crystal & case & theory & remark & result \\
\hline
4H-polytype SiC, (000-1) surface with bilayer steps, remaining dangling bonds terminated by H & reaction NH3(g) → NH2* + H* (dissociative adsorption; NH2 goes to the Si atom and H to the C atom) at an atom of a step's edge and a top atom bonded to it (bare Si and bare C), 2.62 nm² supercell & r2SCAN+rVV10 & - & d(N-Si) of the new bond, product 1.72 Å; d(H-C) of the new bond, product 1.10 Å \\
(2×1)-reconstructed Si(100) with each dimer capped by one OH and one H (OH groups all on the same side of the row) & reaction Si-H* + aniline → Si-NHPh* + H2, surface cell area 1.18 nm² & r2SCAN+rVV10 & - & d(N–Si) of the new bond in the product 1.76 Å \\
amorphous Si3N4 with 4.3 NH2 and 4.3 NH per nm² & reaction Mo(NMe2)4 → MoC8H24N4* (in which the surface's N-Si bond parts; Mo(NMe2)4 = tetrakis(dimethylamido)molybdenum), 1.16 nm² cell & r2SCAN+rVV10 & a structure isn't fully relaxed; its edge-sharing tetrahedra may be unusually reactive; one patch of a glass that a learned potential made; other bonds change too; the slab has a lower form & d(N–Si) of the new bond in the product 1.81 Å \\